First-principles data

Formula  System  Functional  Remark  Result
a-In–Ga–Zn–O with cation ratio In:Ga:Zn = 3:2:1  In atom (bonded to 5 O; 3.61 Å from the defect) at an O vacancy holding one H (charge -1; as H on metal; the missing O was bonded to 1 In and 2 Ga; nearest metals Ga at 1.8 Å, In at 2.4 Å, Ga at 2.8 Å, In at 3.4 Å and Ga at 3.5 Å)  HSE06 on r2SCAN geometries  such values missed their lab check, which had only other elements; a learned potential made the glass; it may ionize in a larger cell; metals trap two of the electrons, and in HSE06 such forms are almost never as stable as charge +1  C_Q(¹¹⁵In) 198 MHz
a-In–Ga–Zn–O with cation ratio In:Ga:Zn = 5:1:6  In atom (bonded to 5 O; 3.44 Å from the defect) at an O vacancy with one H 2.1 Å away (charge -1; as H on metal; the missing O was bonded to 2 In and 2 Zn; the metals nearest to the vacant site are In at 1.4 Å, Zn at 2.2 Å, Zn at 2.6 Å, Zn at 2.7 Å and In at 2.7 Å)  r2SCAN  such values missed their lab check, which had only other elements; a learned potential made the glass; the structure isn't a minimum in HSE06; it may ionize in a larger cell; metals trap two of the electrons, and in HSE06 such forms are almost never as stable as charge +1  C_Q(¹¹⁵In) 126 MHz; ηQ 0.69
amorphous In-Zn oxide (In:Zn = 5:1)  In atom (bonded to 5 O at 2.09 to 2.18 Å), defect-free, quenched sample 3  HSE06 on r2SCAN geometries  such values missed their lab check, which had only other elements; a learned potential made the glass  C_Q(¹¹⁵In) 224 MHz
a-In–Ga–Zn–O with cation ratio In:Ga:Zn = 2:3:1  In atom (bonded to 5 O; 3.77 Å from the defect) (the higher in coupling of 2 such) at interstitial H (charge -1; as H on metal; nearest metals Ga at 1.6 Å, In at 2.0 Å, Zn at 3.0 Å, Ga at 3.1 Å and In at 3.5 Å)  HSE06 on r2SCAN geometries  such values missed their lab check, which had only other elements; a learned potential made the glass; usually not the lowest form at this charge; includes a lasting rearrangement of the glass  C_Q(¹¹⁵In) 190 MHz
non-crystalline In2O3  In atom (bonded to 6 O; 3.76 Å from the defect) at interstitial H (charge -1; as H on metal; nearest metals In at 1.9 Å, In at 2.0 Å, In at 2.9 Å, In at 3.3 Å and In at 3.4 Å)  LAK on r2SCAN geometries  such values missed their lab check, which had only other elements; a learned potential made the glass; the structure isn't a minimum in HSE06; usually not the lowest form at this charge  C_Q(¹¹⁵In) -254 MHz
amorphous indium-zinc oxide (1:1 In:Zn)  In atom (bonded to 5 O; 2.74 Å from the defect) at interstitial H (charge +1; as a hydroxyl; nearest metals In at 2.4 Å, Zn at 2.4 Å, In at 2.7 Å, Zn at 2.7 Å and In at 2.7 Å)  HSE06 on r2SCAN geometries  such values missed their lab check, which had only other elements; a learned potential made the glass  C_Q(¹¹⁵In) 212 MHz
amorphous indium-gallium oxide (2:1 In:Ga)  In atom (with a share of the trapped electrons; neighbours O at 2.19, 2.22, 2.28 and 2.42 Å; nearest metal Ga at 2.94 Å; 1.74 Å from the defect) at an O vacancy (charge 0; the missing O was bonded to 3 In; nearest metals In at 1.7 Å, In at 2.0 Å, In at 2.2 Å, In at 3.2 Å and In at 3.3 Å)  r2SCAN  such values missed their lab check, which had only other elements; a learned potential made the glass  C_Q(¹¹⁵In) -226 MHz; ηQ 0.72
amorphous indium-gallium oxide (1:2 In:Ga)  In atom (bonded to 5 O at 2.03 to 2.23 Å), defect-free, quenched sample 7  HSE06 on r2SCAN geometries  such values missed their lab check, which had only other elements; a learned potential made the glass  C_Q(¹¹⁵In) -305 MHz
amorphous In-Ga-Zn oxide (In:Ga:Zn = 3:1:1)  In atom (bonded to 6 O; 3.17 Å from the defect) at interstitial H (charge +1; as a hydroxyl; nearest metals Zn at 2.4 Å, Zn at 2.4 Å, In at 2.7 Å, In at 2.9 Å and Ga at 3.0 Å)  LAK on r2SCAN geometries  such values missed their lab check, which had only other elements; a learned potential made the glass; the sign means little, as η is near 1  C_Q(¹¹⁵In) -101 MHz
amorphous indium-gallium oxide (3:1 In:Ga)  In atom (bonded to 5 O; 3.48 Å from the defect) at interstitial H (charge -1; as H on metal; nearest metals In at 1.8 Å, In at 2.1 Å, In at 2.8 Å, In at 2.9 Å and In at 3.5 Å)  LAK on r2SCAN geometries  such values missed their lab check, which had only other elements; a learned potential made the glass; usually not the lowest form at this charge  C_Q(¹¹⁵In) 261 MHz
amorphous indium-gallium oxide (1:1 In:Ga)  In atom (bonded to 6 O at 2.05 to 2.49 Å), defect-free, quenched sample 5  HSE06 on r2SCAN geometries  such values missed their lab check, which had only other elements; a learned potential made the glass; the sign means little, as η is near 1  C_Q(¹¹⁵In) 144 MHz
amorphous InGaZnO4 of low density (5.53 g/cm³)  In atom (bonded to 5 O; 3.00 Å from the defect) at interstitial H (charge +1; as a hydroxyl; nearest metals In at 2.7 Å, In at 2.8 Å, In at 3.0 Å, Ga at 3.2 Å and Ga at 3.3 Å)  LAK on r2SCAN geometries  such values missed their lab check, which had only other elements; a learned potential made the glass; includes a lasting rearrangement of the glass  C_Q(¹¹⁵In) 268 MHz
amorphous indium-zinc oxide (2:1 In:Zn)  In atom (bonded to 6 O; 3.86 Å from the defect) at interstitial H (charge -1; as a hydroxyl; nearest metals In at 2.4 Å, In at 2.5 Å, In at 2.6 Å, Zn at 2.6 Å and In at 2.9 Å)  r2SCAN  such values missed their lab check, which had only other elements; a learned potential made the glass; the structure isn't a minimum in HSE06; it may ionize in a larger cell; metals trap two of the electrons, and in HSE06 such forms are almost never as stable as charge +1; includes a lasting rearrangement of the glass  C_Q(¹¹⁵In) -274 MHz; ηQ 0.38
amorphous In-Ga-Zn oxide (In:Ga:Zn = 2:1:3)  In atom (bonded to 5 O; 3.77 Å from the defect) at interstitial H (charge +1; as a hydroxyl; nearest metals Ga at 2.5 Å, In at 2.5 Å, Ga at 2.8 Å, Zn at 2.9 Å and In at 2.9 Å)  LAK on r2SCAN geometries  such values missed their lab check, which had only other elements; a learned potential made the glass  C_Q(¹¹⁵In) -141 MHz
a-In–Ga–Zn–O with cation ratio In:Ga:Zn = 1:3:6  In atom (bonded to 5 O; 3.64 Å from the defect) at an O vacancy holding one H (charge +1; as H on metal; the missing O was bonded to 1 Ga and 3 Zn; nearest metals Zn at 1.8 Å, Zn at 1.8 Å, Zn at 2.7 Å, Zn at 2.9 Å and Ga at 2.9 Å)  HSE06 on r2SCAN geometries  such values missed their lab check, which had only other elements; a learned potential made the glass; includes a lasting rearrangement of the glass  C_Q(¹¹⁵In) 232 MHz
amorphous In-Ga-Zn oxide (In:Ga:Zn = 2:1:1)  In atom (bonded to 6 O; 3.62 Å from the defect) at an O vacancy (charge 0; the missing O was bonded to 1 In and 2 Ga; nearest metals In at 1.6 Å, Ga at 1.7 Å, Ga at 2.2 Å, Zn at 3.4 Å and Zn at 3.5 Å)  r2SCAN  such values missed their lab check, which had only other elements; a learned potential made the glass  C_Q(¹¹⁵In) -123 MHz; ηQ 0.78
amorphous indium-gallium oxide (1:5 In:Ga)  In atom (bonded to 5 O; 3.70 Å from the defect) at an O vacancy holding one H (charge +1; as H on metal; the missing O was bonded to 1 In and 2 Ga; nearest metals Ga at 1.7 Å, In at 2.1 Å, Ga at 2.3 Å, Ga at 3.2 Å and Ga at 3.4 Å)  r2SCAN  such values missed their lab check, which had only other elements; a learned potential made the glass  C_Q(¹¹⁵In) 321 MHz; ηQ 0.71
amorphous In-Ga-Zn oxide (In:Ga:Zn = 5:1:3)  In atom (with a share of the trapped electrons; neighbours O at 2.12, 2.15, 2.17 and 2.21 Å; nearest metal In at 2.91 Å; 3.73 Å from the defect) at an O vacancy holding one H (charge -1; as H on metal; the missing O was bonded to 2 In and 2 Zn; nearest metals Zn at 1.7 Å, Zn at 2.0 Å, In at 2.3 Å, In at 2.4 Å and Ga at 3.5 Å)  LAK on r2SCAN geometries  such values missed their lab check, which had only other elements; a learned potential made the glass; it may ionize in a larger cell; metals trap two of the electrons, and in HSE06 such forms are almost never as stable as charge +1  C_Q(¹¹⁵In) -97 MHz; ηQ 0.45
a-In–Ga–Zn–O with cation ratio In:Ga:Zn = 4:2:3  In atom (bonded to 5 O; 3.97 Å from the defect) at an O vacancy holding one H (charge -1; as H on metal; the missing O was bonded to 1 In, 1 Ga and 2 Zn; nearest metals Ga at 1.7 Å, Zn at 1.9 Å, Zn at 1.9 Å, In at 2.6 Å and Ga at 3.2 Å)  HSE06 on r2SCAN geometries  such values missed their lab check, which had only other elements; a learned potential made the glass; metals trap two of the electrons, and in HSE06 such forms are almost never as stable as charge +1; the sign means little, as η is near 1  C_Q(¹¹⁵In) -173 MHz
a-In–Ga–Zn–O with cation ratio In:Ga:Zn = 1:2:1  In atom (bonded to 5 O; 3.77 Å from the defect) at an O vacancy with one H 3.9 Å away (charge -1; as H on metal; the missing O was bonded to 1 In, 2 Ga and 1 Zn; the metals nearest to the vacant site are Ga at 1.8 Å, In at 2.0 Å, In at 2.2 Å, Zn at 2.5 Å and In at 3.2 Å)  r2SCAN  such values missed their lab check, which had only other elements; a learned potential made the glass; the structure isn't a minimum in HSE06; metals trap two of the electrons, and in HSE06 such forms are almost never as stable as charge +1  C_Q(¹¹⁵In) -254 MHz; ηQ 0.43
a-In–Ga–Zn–O with cation ratio In:Ga:Zn = 4:1:1  In atom (neighbours O at 2.13, 2.15, 2.16, 2.16 and 2.22 Å; H at 2.01 Å; nearest metal In at 3.19 Å; 2.01 Å from the defect) at an O vacancy holding one H (charge -1; as H on metal; the missing O was bonded to 3 In; nearest metals In at 2.0 Å, In at 2.1 Å, In at 2.3 Å, In at 3.1 Å and In at 3.3 Å)  HSE06 on r2SCAN geometries  such values missed their lab check, which had only other elements; a learned potential made the glass; metals trap two of the electrons, and in HSE06 such forms are almost never as stable as charge +1; includes a lasting rearrangement of the glass  C_Q(¹¹⁵In) -97 MHz; ηQ 0.64
a-In–Ga–Zn–O with cation ratio In:Ga:Zn = 2:1:2  In atom (bonded to 6 O; 2.67 Å from the defect) at interstitial H (charge +1; as a hydroxyl; nearest metals In at 2.6 Å, Zn at 2.7 Å, In at 2.7 Å, Ga at 2.7 Å and In at 3.0 Å)  LAK on r2SCAN geometries  such values missed their lab check, which had only other elements; a learned potential made the glass  C_Q(¹¹⁵In) -100 MHz